Calculated properties

r2SCAN with HSE06 band edges predicts that Ta-site Nb in Ta<sub>3</sub>N<sub>5</sub> [Cmcm] (on the 8f site with 6 N neighbours at a mean 2.09 Å) (remark: a lower state may be missing) has a sole stable charge state of 0.00 e.

r2SCAN-D4//ωB97X-D3(BJ) predicts that dissociative electron attachment to gas-phase SnF<sub>2</sub> yielding SnF⁻ + F (remark: not checked against measurements) has an E<sub>th</sub> (thermochemical, 0 K) of 4.03 eV.

DFT-r2SCAN predicts that Zn-site Ru in ZnO (in its lowest form at each charge) (remark: not checked against measurements) has a minimum eigenvalue of the elastic dipole tensor P(q = +1), electron chemical potential at the VBM (positive for a defect that expands the host) of 7.2 eV, a median eigenvalue of P<sub>ij</sub> for q = +1 and E<sub>F</sub> = E<sub>v</sub> (positive = lattice expansion) of 8.1 eV and a largest principal value of the elastic dipole tensor in charge state +1 with the Fermi level at the VBM (positive for lattice expansion) of 8.1 eV.

B2GP-PLYP-D3(BJ)//ωB97X-D3(BJ) gives the gas-phase dissociation GaMe2(OEt) → GaMe(OEt) + CH3 (remark: not checked against measurements) a 0 K bond dissociation energy of 3.14 eV.

DFT-HSE06 gives amorphous indium gallium zinc oxide (In:Ga:Zn = 2:1:3 in atomic ratio) with interstitial oxygen (remark: a learned potential made the glass; not checked against measurements, and a related check on crystals missed) a transition energy E(0/-2), standard deviation over sites of 0.29 eV and a SD over sites of the (0/-2) CTL above the VBM of 0.26 eV.

PBEsol ΔSCF on r2SCAN+rVV10 geometries predicts that a Si atom (in C3H9OSi; bonded to O and 3 C) of reacted SiMe3(OMe) (split into C3H9OSi (on Si) and CH3 (on Si)) on bare Si(100), with buckled dimers (p(2×2)) (coverage 0.85 per nm²) (remark: its lab check passed, but had no case like this; other products may be lower) has an E<sub>B</sub>(Si 2p3/2) (adsorbate-free surface E<sub>vac</sub> = 0, calibrated to one experimental line) of 105.86 eV and a Si 2p3/2 relative binding energy (substrate line set to zero) of 1.52 eV.

RPBE on rescaled rev-vdW-DF2 geometries gives one substitutional ruthenium atom on the titanium sublattice 4.6 Å beneath the Si/Ti-terminated (131) facet of TiSi<sub>2</sub> in the C54 structure (axes a < b < c) (remark: the same calculation in rev-vdW-DF2 missed its lab check on pure metals) a Ru-for-Ti substitution energy vs. solid ruthenium and titanium of 0.24 eV.

DFT-r2SCAN predicts that an O atom (bonded to 1 In and 2 Ga; to 2 In and 2 Ga without the defect; 2.98 Å from the defect) at interstitial H (charge -1; as H on metal; nearest metals In at 1.9 Å, In at 2.3 Å, In at 2.7 Å, In at 3.2 Å and Ga at 3.4 Å) in amorphous indium-gallium oxide (1:1 In:Ga) (remark: not checked against measurements; a learned potential made the glass; usually not the lowest form at this charge; without the cell's charged background, about 0.2 eV higher per unit of positive charge; with the core hole its sign may differ) has an initial-state O 1s core-level binding energy shift relative to the O average in the defect-free film of 0.23 eV and an O 1s binding energy shift without final-state effects, relative to the same atom in the absence of the defect of 0.05 eV.

rev-vdW-DF2 predicts that Al(Me-amd)I adsorbed on Al/Sc-terminated Al3Sc(111) (Me-amd: N,N'-dimethylacetamidinate) has a shortest Al(adsorbate)–Al(surface) bond length of 2.75 angstrom, a d(Al_ads–Sc_surf), shortest of 3.03 angstrom, a d(I_ads–Sc_surf), shortest of 3.07 angstrom, a r<sub>max</sub>(Al–N), adsorbate-internal bonds of 1.94 angstrom, a r<sub>max</sub>(C–N), adsorbate-internal bonds of 1.44 angstrom and a d(Al–C) in the adsorbate of 2.35 angstrom.

ωB97M-V/SMD//B3LYP-D4 predicts that the aqueous reaction H2O + GeCl(OH)3 → HCl + Ge(OH)4 (undissociated molecules at 1 mol/L in pure water, no explicit solvent) (remark: checked against only a few measurements) has a Gibbs free energy of reaction at 25 °C of 26.3 kJ/mol and an electronic reaction energy ΔE of 39.6 kJ/mol.

PBE0-D3(BJ) predicts that the gas-phase reaction Mg(hmds)2 → Mg(hmds) + hmds (hmds: bis(trimethylsilyl)amido) has an initial-state Mg-N bond length for the ligand that is lost of 1.919 angstrom, a total Mayer-Wiberg bond order to the leaving ligand of 0.31, a relaxed force constant of the breaking bond of 229 N/m, a Bader charge of the leaving ligand in the reactant of -0.85 e and a bond snapping energy (electronic, unrelaxed fragments) of 425 kJ/mol.

transition-state theory on r2SCAN+rVV10 gives the reaction O-[C3H9Si]* + HfCl4 → O-HfCl3* + [C3H9Si]Cl at a full inhibitor layer of (dimethylamino)trimethylsilane (bound by SiMe3(NMe2) + H* → SiC3H9* + C2H7N; 2.7 per nm²), less one molecule per cell, on amorphous Al2O3 with 7.2 OH per nm² (1.11 nm² cell, gas at 10 Pa) (remark: not checked against measurements; one patch of a glass that a learned potential made; the slab has a lower form; with estimated vibrations) a log10 of the pre-exponential factor for the reaction from the adsorbed state in s⁻¹ at 250 °C of 13.1 and a common logarithm of the forward reaction rate coefficient (per second, from the adsorbed state) at 250 °C of -4.4.